Calculated properties

Formula  Space group  Case  Method  Remark  Result
ZrB2  P6/mmm  Si diffusing by the vacancy mechanism, Zr-site substitutional–vacancy pair, vacancy also on the Zr site  DFT-r2SCAN  -  Bader atomic charge of silicon in the transition-state configuration 0.44 e; Si magnetic moment at the saddle point 0 Bohr magnetons; transition-state relaxation volume -0.5 Å³; minimum Si-B distance at the transition state 2.22 Å; minimum Si-Zr distance at the transition state 2.60 Å
silicon in place of an zirconium atom in amorphous Ru50Zr50  -  site-averaged  DFT-r2SCAN  a learned potential made the glass  Bader charge of Si -0.03 e; V_Bader(Si) 14.5 Å³; atomic magnetic moment of Si 0 Bohr magnetons; nearest-neighbor distance of Si 2.44 Å
SiO2(101) (α-cristobalite, single SiOH: 4.9 nm⁻²)  -  Si atom (in C10H28GeO2SbSi2; bonded to 3 C and Sb; one of 2 alike) of the adsorbed product of the step O-Ge(OEt)3* + Sb(SiMe3)3 → O-Ge(OEt)2(Sb(SiMe3)2)* + SiMe3(OEt) (earlier: Ge(OEt)4 binds at O-H and loses OEt as EtOH), at a coverage of 0.61/nm²  r2SCAN on r2SCAN+rVV10 geometries  the product may have lower forms  Bader charge on Si in the ground state 2.29 e; CLS_max − CLS_min for Si 2p3/2 over like atoms (initial state) 0.09 eV
fluorinated monoclinic HfO2(-111), with 18.3 F per nm²  -  Si atom (bonded to 3 H and N; Si-N 1.75 Å; one of 2 alike) of intact adsorbed trisilylamine, coverage 0.76 per nm²  r2SCAN on r2SCAN+rVV10 geometries  the surface is metastable, as it has a lower form; a bond of the surface opens  Bader charge on Si in the ground state 2.74 e; atoms-in-molecules (AIM) charge on Si with the core vacancy present and its charge counted 2.06 e; adsorbate's uptake of Bader electrons in response to core ionisation (overstates the charge transfer) 0.07; CLS_max − CLS_min for Si 2p3/2 over like atoms (initial state) 0.17 eV
beta-Si3N4  P63/m  Ti on Si's site next to a vacancy of N, charge +3, on the N site with 3 Si at 1.73 Å  DFT-r2SCAN  -  Si Bader charge averaged over 2 atoms located 3.5 Å from the center of the defect 2.96 e; Q_N (Bader, single atom at r = 3.6 Å from the defect centre) -2.30 e; N Bader charge averaged over 2 atoms located 4.1 Å from the center of the defect -2.30 e; Q_N (Bader, single atom at r = 4.3 Å from the defect centre) -2.29 e
bare Pd(111)  -  Si atom (in SiH; bonded to H, and to 3 Pd of the surface; one of 2 alike) of reacted Si2H6 (split into 2 × SiH (on Pd) and 4 × H (on Pd)), coverage 0.95 per nm²  r2SCAN on r2SCAN+rVV10 geometries  other products may be lower  Bader charge on Si in the ground state 1.77 e; atoms-in-molecules (AIM) charge on Si with the core vacancy present and its charge counted 0.54 e; adsorbate's uptake of Bader electrons in response to core ionisation (overstates the charge transfer) 1.86
bare CoSi2(111), ending in a Si-Co-Si trilayer  -  surface Si atom (bonded to 3 Co and 3 Si, and to F of the adsorbate; 0.1 Å below the adsorbate-free surface's top heavy atom) beside intact adsorbed MoF6, coverage 0.91 per nm²  r2SCAN on r2SCAN+rVV10 geometries  partly dissociated, with a bond stretched by over 18%; at best metastable, as a reacted form is lower  Bader charge on Si in the ground state 0.96 e; atoms-in-molecules (AIM) charge on Si with the core vacancy present and its charge counted 0.19 e
ZrC  Fm-3m  Si_i migration  DFT-r2SCAN  -  Bader atomic charge of silicon in the transition-state configuration 1.67 e; Si magnetic moment at the saddle point 0 Bohr magnetons; transition-state relaxation volume 19.2 Å³; minimum Si-C distance at the transition state 1.76 Å; minimum Si-Zr distance at the transition state 2.25 Å
clean Cu2O(111)  -  Si atom (bonded to 3 C and Cl) of intact adsorbed SiMe3Cl, at a coverage of 0.81/nm²  r2SCAN on r2SCAN+rVV10 geometries  another termination may be more stable; the surface is metastable, as it has a lower form; includes a rearrangement of the slab; at best metastable, as a reacted form is lower; less sure, as electrons probably drifted into a level that the hole pulls down  atoms-in-molecules (AIM) charge on Si with the core vacancy present and its charge counted 1.80 e; adsorbate's uptake of Bader electrons in response to core ionisation (overstates the charge transfer) 0.22
bare Si0.5Ge0.5(100), with buckled dimers (p(2×2))  -  surface Si atom (bonded to Si and 2 Ge, and to C of the adsorbate; 0.5 Å below the adsorbate-free surface's top heavy atom) beside intact adsorbed hexafluorobutadiene, coverage 0.82 per nm²  r2SCAN on r2SCAN+rVV10 geometries  one random arrangement of the alloy  Bader charge on Si in the ground state 0.73 e; atoms-in-molecules (AIM) charge on Si with the core vacancy present and its charge counted -0.31 e
bare Ta(110)  -  Si atom (in H2Si2; bonded to H and Si, and to 4 Ta of the surface; one of 2 alike) of reacted Si2H6 (split into H2Si2 (on Ta) and 4 × H (on Ta)), coverage 0.81 per nm²  r2SCAN on r2SCAN+rVV10 geometries  other products may be lower  Bader charge on Si in the ground state 0.08 e; atoms-in-molecules (AIM) charge on Si with the core vacancy present and its charge counted -0.57 e; adsorbate's uptake of Bader electrons in response to core ionisation (overstates the charge transfer) 1.17
bare wurtzite ZnO(10-10)  -  Si atom (in Cl3Si; bonded to 3 Cl, and to O of the surface) of the adsorbed product of the step Si2Cl6 → SiCl3* + SiCl3* (SiCl3 = trichlorosilyl), coverage 0.75 per nm²  r2SCAN on r2SCAN+rVV10 geometries  the product may have lower forms  Bader charge on Si in the ground state 2.98 e; atoms-in-molecules (AIM) charge on Si with the core vacancy present and its charge counted 2.62 e; adsorbate's uptake of Bader electrons in response to core ionisation (overstates the charge transfer) 0.31
clean C54-TiSi2(001) slab  -  Si atom (bonded to 3 H and Cl, and to Ti of the surface) of intact adsorbed SiH3Cl, at a coverage of 0.64/nm²  r2SCAN on r2SCAN+rVV10 geometries  the thin slab distorts; the surface is metastable, as it has a lower form; at best metastable, as a reacted form is lower  Bader charge on Si in the ground state 1.88 e; atoms-in-molecules (AIM) charge on Si with the core vacancy present and its charge counted 0.92 e; adsorbate's uptake of Bader electrons in response to core ionisation (overstates the charge transfer) 1.00
ScAl  Pm-3m  Si diffusing by the vacancy mechanism, begun from Si on an Sc site and an Sc vacancy, lowest pair configuration with Si relocated to an Al site  DFT-r2SCAN  -  Bader atomic charge of silicon in the transition-state configuration -2.02 e; Si magnetic moment at the saddle point 0 Bohr magnetons; transition-state relaxation volume -12.3 Å³; minimum Si-Al distance at the transition state 2.57 Å; minimum Si-Sc distance at the transition state 2.87 Å
adsorbate-free Ir(111)  -  Si atom (bonded to 2 H and 2 N) of intact adsorbed SiH2(NEt2)2, at a coverage of 0.63/nm²  r2SCAN on r2SCAN+rVV10 geometries  at best metastable, as a reacted form is lower  Bader charge on Si in the ground state 2.85 e
NiAl  Pm-3m  Si diffusing by the vacancy mechanism, begun from Si on an Ni site and an Ni vacancy, lowest pair configuration with Si relocated to an Al site  DFT-r2SCAN  -  net atomic charge of Si from Bader analysis, lowest-energy state -0.21 e; local magnetic moment on Si in the most stable configuration 0 Bohr magnetons; relaxation volume in the lowest-energy state 1.6 Å³; shortest Si-Ni distance in the lowest-energy state 2.35 Å; shortest Si-Al distance in the lowest-energy state 2.64 Å
4H-SiC  P63mc  pair made of a C-site vacancy and a Ge substitutional on Si, 4H polytype, -2 charge state, at the C site with 4 Si neighbors at 1.89 Å and the Si site with 4 C neighbors at 1.89–1.90 Å  DFT-r2SCAN  -  Q_Si (Bader, single atom at r = 3.2 Å from the defect centre) 2.77 e; Q_Si (Bader, single atom at r = 3.3 Å from the defect centre) 2.78 e; Q_Si (Bader, single atom at r = 3.7 Å from the defect centre) 2.78 e; Q_C (Bader, single atom at r = 3.8 Å from the defect centre) -2.71 e; Q_C (Bader, single atom at r = 3.9 Å from the defect centre) -2.80 e
pristine (010) facet of Pnma NiSi (smallest lattice constant b)  -  Si atom (in C3H10NSi; bonded to N and 3 C) of reacted SiMe3(NHSiMe3) (split into C3H9Si (on Si) and C3H10NSi (on Si)), at a coverage of 0.44/nm²  r2SCAN on r2SCAN+rVV10 geometries  the thin slab distorts; the surface is metastable, as it has a lower form; other products may be lower  Bader charge on Si in the ground state 2.87 e; atoms-in-molecules (AIM) charge on Si with the core vacancy present and its charge counted 2.19 e; adsorbate's uptake of Bader electrons in response to core ionisation (overstates the charge transfer) 0.40
AlN  P63mc  cleavage along a (10-10) plane doped with Si at Al sites, wurtzite phase, Si areal density 1.62 nm⁻² (1 per 4 in-plane primitive cells), neutral supercell, cleavage plane between atomic layers separated by 1.79 Å, mixed Al/N termination on each side, Si in the uncleaved crystal  DFT-r2SCAN  -  Bader charge on Si 3.02 e; minimum Si-N distance 1.78 Å; elongation along the sheet normal -0.01 Å
Al3Sc  Pm-3m  Si on Sc's site at the coherent twin boundary on (111), a mirror twin  r2SCAN (VASP)  -  Q_Bader(Si), site nearest the fault plane -1.1 e; minimum Si–Al separation for the site nearest the fault plane 2.801 Å; distance of the Si atom from its nominal position when occupying the site nearest the fault plane 0.00 Å; silicon Bader net charge away from the fault (bulk-like site) -1.4 e; distance from Si to its nearest Al neighbor in the bulk-like region far from the fault 2.670 Å; distance of the Si atom from its ideal site in the bulk-like region far from the fault 0.24 Å
NH2- and H-passivated Si(100)-2×1 (one of each per dimer, NH2 lining one side of the row and H the other)  -  surface Si atom (bonded to H and Si, and to 2 O of the adsorbate; 0.8 Å below the adsorbate-free surface's top heavy atom) beside reacted RuO4 (split into ORu (on Si) and 3 × O (on Si)), at a coverage of 0.85/nm²  r2SCAN on r2SCAN+rVV10 geometries  other products may be lower  Bader charge on Si in the ground state 2.26 e; atoms-in-molecules (AIM) charge on Si with the core vacancy present and its charge counted 1.75 e
rutile GeO2  P42/mnm  F on O's site next to Si on Ge's site, charge +1, atom: Si with 5 O at 1.70 to 1.77 Å and 1 F at 2.10 Å, part of the defect  DFT-r2SCAN  -  ground-state Bader charge of Si 3.25 e
W  Pm-3n  Si diffusing by the vacancy mechanism, W-site substitutional–vacancy pair, vacancy also on the W site  DFT-r2SCAN  -  net atomic charge of Si from Bader analysis, lowest-energy state -0.66 e; local magnetic moment on Si in the most stable configuration 0 Bohr magnetons; relaxation volume in the lowest-energy state -10.6 Å³; shortest Si-W distance in the lowest-energy state 2.72 Å
bare Cu(111)  -  Si atom (bonded to N and 3 C) of intact adsorbed SiMe3(NH2), coverage 1.14 per nm²  r2SCAN on r2SCAN+rVV10 geometries  the hole is probably overscreened in this small cell  atoms-in-molecules (AIM) charge on Si with the core vacancy present and its charge counted 2.10 e; adsorbate's uptake of Bader electrons in response to core ionisation (overstates the charge transfer) 0.36
α-Al2O3 (0001) (hydroxylated, bridging OH: 15.3 nm⁻²)  -  Si atom (in a molecule with no bond to the surface; bonded to 3 O and C) of intact adsorbed SiPh(OMe)3, at a coverage of 0.73/nm²  r2SCAN on r2SCAN+rVV10 geometries  -  Bader charge on Si in the ground state 3.10 e; atoms-in-molecules (AIM) charge on Si with the core vacancy present and its charge counted 2.97 e; adsorbate's uptake of Bader electrons in response to core ionisation (overstates the charge transfer) 0.07
amorphous SiO2 between W(110) electrodes with 1.8 more O per nm²  -  Si atom (bonded to 3 O at 1.65 to 1.70 Å and 2 W at 2.61 to 3.08 Å; 1.1 Å from the defect's centre; 2.4 Å into the amorphous SiO2 from the electrode's outer plane) at an O vacancy (1.7 Å into the amorphous SiO2 from the electrode's outer plane) in a stack  DFT-r2SCAN  one small model of the interface; the stack has a lower, rebuilt form  Bader charge on Si in the ground state 2.17 e; number of electrons gained by the core-ionized atom in bands within ~1 eV of EF 0.03